- single gas-phase pair of neutral V and In atoms, lowest-energy electronic solution found, vs. two non-interacting atoms: scalar-relativistic r2SCAN (remark: not checked against measurements; r2SCAN's free V atom has a configuration that isn't the lowest in CCSD(T)) interaction energy (1 Å apart) 149.1 eV, interaction energy (1.1 Å apart) 100.2 eV, interaction energy (1.2 Å apart) 67.43 eV, interaction energy (1.3 Å apart) 44.81 eV, interaction energy (1.4 Å apart) 29.77 eV, interaction energy (1.5 Å apart) 19.82 eV
- ZnCl2 on the clean wurtzite ZnO(10-10) surface, molecularly adsorbed at 0.75 per nm²: rev-vdW-DF2//r2SCAN+rVV10 (remark: not checked against measurements) adsorption energy (negative if bound) -2.44 eV